DFT results

Calculations on an In atom (bonded to 5 O at 2.10 to 2.32 Å) in amorphous In-Ga-Zn oxide (In:Ga:Zn = 10:1:1) (defect-free, quenched sample 4) with LAK on r2SCAN geometries (remark: such values missed their lab check, which had only other elements; a learned potential made the glass) yield a ¹¹⁵In quadrupolar coupling constant C_Q of -113 MHz.
With LAK on r2SCAN geometries, we obtain for an In atom (bonded to 6 O; to 5 O without the defect; 3.99 Å from the defect) at an O vacancy (charge +2; the missing O was bonded to 2 In and 2 Zn; nearest metals In at 2.0 Å, Zn at 2.5 Å, In at 2.6 Å, Zn at 3.1 Å and Zn at 3.3 Å) in amorphous InGaZnO4 of low density (5.53 g/cm³) (remark: such values missed their lab check, which had only other elements; a learned potential made the glass; includes a lasting rearrangement of the glass) a ¹¹⁵In quadrupolar coupling constant C_Q of 194 MHz.
With LAK on r2SCAN geometries, we obtain for an In atom (bonded to 5 O at 2.10 to 2.13 Å) in amorphous In-Ga-Zn-O (In:Ga:Zn = 4:1:1) (defect-free, quenched sample 2) (remark: such values missed their lab check, which had only other elements; a learned potential made the glass) a ¹¹⁵In quadrupolar coupling constant C_Q of -139 MHz.
Calculations on an In atom (bonded to 5 O; to 6 O without the defect; 2.52 Å from the defect) at an O vacancy holding one H (charge -1; as H on metal; the missing O was bonded to 3 In and 1 Ga; nearest metals In at 2.1 Å, Ga at 2.2 Å, In at 2.5 Å, In at 2.7 Å and In at 3.7 Å) in amorphous indium-gallium oxide (3:1 In:Ga) with HSE06 on r2SCAN geometries (remark: such values missed their lab check, which had only other elements; a learned potential made the glass; it may ionize in a larger cell; metals trap two of the electrons, and in HSE06 such forms are almost never as stable as charge +1) yield a ¹¹⁵In quadrupolar coupling constant C_Q of -302 MHz.
Calculations on an In atom (bonded to 5 O at 2.05 to 2.19 Å) in amorphous In-Ga-Zn oxide (In:Ga:Zn = 4:2:3) (defect-free, quenched sample 5) with r2SCAN with semicore states (remark: such values missed their lab check, which had only other elements; a learned potential made the glass) yield a ¹¹⁵In quadrupolar coupling constant C_Q of 210 MHz.
With LAK on r2SCAN geometries, we obtain for an In atom (bonded to 6 O at 2.09 to 2.60 Å) in amorphous-phase In2O3 (defect-free, quenched sample 4) (remark: such values missed their lab check, which had only other elements; a learned potential made the glass) a ¹¹⁵In quadrupolar coupling constant C_Q of 163 MHz.
With HSE06 on r2SCAN geometries, we obtain for an In atom (bonded to 4 O; 3.67 Å from the defect) at an O vacancy (charge 0; the missing O was bonded to 1 In, 1 Ga and 2 Zn; nearest metals In at 1.4 Å, Zn at 1.8 Å, Zn at 2.6 Å, Ga at 3.0 Å and Ga at 3.6 Å) in amorphous In-Ga-Zn-O (In:Ga:Zn = 3:1:2) (remark: such values missed their lab check, which had only other elements; a learned potential made the glass) a ¹¹⁵In quadrupolar coupling constant C_Q of 281 MHz.
Calculations on an In atom (bonded to 6 O at 2.05 to 2.45 Å) in amorphous In-Ga-Zn-O (In:Ga:Zn = 2:1:1) (defect-free, quenched sample 3) with r²SCAN (remark: such values missed their lab check, which had only other elements; a learned potential made the glass) yield a ¹¹⁵In quadrupolar coupling constant C_Q of 316 MHz and an EFG tensor asymmetry of 0.82.
With LAK on r2SCAN geometries, we obtain for an In atom (bonded to 6 O; 2.98 Å from the defect) at an O vacancy holding two H (charge +2; as one H on metal and a hydroxyl; the missing O was bonded to 1 In and 3 Zn; nearest metals Zn at 2.0 Å, Zn at 2.0 Å, In at 2.1 Å, Zn at 2.4 Å and Zn at 3.6 Å) in amorphous In-Ga-Zn oxide (In:Ga:Zn = 1:1:2) (remark: such values missed their lab check, which had only other elements; a learned potential made the glass; the sign means little, as η is near 1) a ¹¹⁵In quadrupolar coupling constant C_Q of -162 MHz.
With r²SCAN, we obtain for an In atom (bonded to 5 O at 2.07 to 2.22 Å) in amorphous In-Ga-Zn-O (In:Ga:Zn = 1:2:1) (defect-free, quenched sample 1) (remark: such values missed their lab check, which had only other elements; a learned potential made the glass) a ¹¹⁵In quadrupolar coupling constant C_Q of 156 MHz and an EFG tensor asymmetry of 0.65.
With LAK on r2SCAN geometries, we obtain for an In atom (with a share of the trapped electrons; neighbours O at 2.08, 2.12, 2.17 and 2.17 Å; nearest metal Ga at 2.77 Å; 2.55 Å from the defect) at an O vacancy holding one H (charge -1; as H on metal; the missing O was bonded to 1 In and 2 Zn; nearest metals Zn at 1.9 Å, Zn at 1.9 Å, In at 2.5 Å, Zn at 3.0 Å and Ga at 3.1 Å) in amorphous In-Ga-Zn oxide (In:Ga:Zn = 1:1:4) (remark: such values missed their lab check, which had only other elements; a learned potential made the glass; metals trap two of the electrons, and in HSE06 such forms are almost never as stable as charge +1; includes a lasting rearrangement of the glass) a ¹¹⁵In quadrupolar coupling constant C_Q of 164 MHz and an EFG tensor asymmetry of 0.12.
With r²SCAN, we obtain for an In atom (bonded to 5 O; 3.97 Å from the defect) at an O vacancy (charge +2; the missing O was bonded to 3 Ga; nearest metals Ga at 1.9 Å, Ga at 1.9 Å, Ga at 2.4 Å, Zn at 2.7 Å and Zn at 3.1 Å) in amorphous In-Ga-Zn-O (In:Ga:Zn = 1:3:2) (remark: such values missed their lab check, which had only other elements; a learned potential made the glass) a ¹¹⁵In quadrupolar coupling constant C_Q of -136 MHz and an EFG tensor asymmetry of 0.81.
Calculations on an In atom (bonded to 6 O at 2.10 to 2.36 Å) in amorphous In-Zn oxide (In:Zn = 2:1) (defect-free, quenched sample 2) with HSE06 on r2SCAN geometries (remark: such values missed their lab check, which had only other elements; a learned potential made the glass) yield a ¹¹⁵In quadrupolar coupling constant C_Q of 222 MHz.
With HSE06 on r2SCAN geometries, we obtain for an In atom (bonded to 6 O; 3.93 Å from the defect) at an O vacancy holding two H (charge 0; as two H on metals; the missing O was bonded to 2 In and 1 Ga; nearest metals Ga at 1.8 Å, In at 2.1 Å, Zn at 3.0 Å, In at 3.2 Å and Zn at 3.4 Å) in amorphous In-Ga-Zn-O (In:Ga:Zn = 5:1:6) (remark: such values missed their lab check, which had only other elements; a learned potential made the glass; includes a lasting rearrangement of the glass) a ¹¹⁵In quadrupolar coupling constant C_Q of -182 MHz.
With LAK on r2SCAN geometries, we obtain for an In atom (bonded to 5 O and 1 H; to 5 O without the defect; 2.08 Å from the defect) at an O vacancy holding one H (charge +1; as H on metal; the missing O was bonded to 4 In; nearest metals In at 2.1 Å, In at 2.2 Å, In at 2.2 Å, In at 2.4 Å and Zn at 3.5 Å) in amorphous indium-zinc oxide (1:1 In:Zn) (remark: such values missed their lab check, which had only other elements; a learned potential made the glass) a ¹¹⁵In quadrupolar coupling constant C_Q of -272 MHz.
With r²SCAN, we obtain for an In atom (bonded to 5 O at 2.09 to 2.20 Å) in amorphous In-Ga-Zn oxide (In:Ga:Zn = 2:1:2) (defect-free, quenched sample 3) (remark: such values missed their lab check, which had only other elements; a learned potential made the glass) a ¹¹⁵In quadrupolar coupling constant C_Q of 121 MHz and an EFG tensor asymmetry of 0.88.
With LAK on r2SCAN geometries, we obtain for an In atom (bonded to 5 O at 2.09 to 2.30 Å) in amorphous In-Ga-Zn-O (In:Ga:Zn = 3:1:1) (defect-free, quenched sample 4) (remark: such values missed their lab check, which had only other elements; a learned potential made the glass) a ¹¹⁵In quadrupolar coupling constant C_Q of -159 MHz.